compound	symmetry	system	method	result
SrCu4Sn2	I4/mcm	-	r2SCAN, quasi-harmonic to first order	mean linear thermal expansion at 300 K by r2SCAN 17.5 10⁻⁶/K; mean linear thermal expansion from 300 to 1000 K by r2SCAN 18.0 10⁻⁶/K; mean Grüneisen parameter at 300 K by r2SCAN 1.97; thermal pressure coefficient at 300 K by r2SCAN 4.27 MPa/K
cubic perovskite CaCoH3	-	-	r²SCAN	density 3.82 g/cm³; energy above competing phases 31 meV/atom
SmNiB3C	I-42m	-	r²SCAN	shear modulus 145 GPa; Young's modulus 352 GPa
ZrPtSi	F-43m	-	TASK	calculated excess of the least direct gap over the band gap in TASK 0.84 eV
Hf3Al3C	Fd-3m	-	r²SCAN	density 9.10 g/cm³; energy above competing phases 84 meV/atom; cohesive energy 5.94 eV/atom; states at Fermi level 0.66 per eV per atom
LuAlGeO5	Pbam	-	r²SCAN	density 7.13 g/cm³; energy above competing phases -4 meV/atom; cohesive energy 6.24 eV/atom
ZnPdO2	P42/mmc	temperature: 300	r²SCAN	lattice thermal conductivity along c at 300 K by the Boltzmann equation in r2SCAN 18.02 W/(m K)
ScZrN2	P4/mmm	spin-orbit: if heavy	phonons alone in r2SCAN, at 300 K	phonon-limited resistivity at 300 K in r2SCAN, with any correction for spin-orbit coupling 17.64 μΩ cm; mean free path of electrons at 300 K in r2SCAN, with any correction for spin-orbit coupling 8.5 nm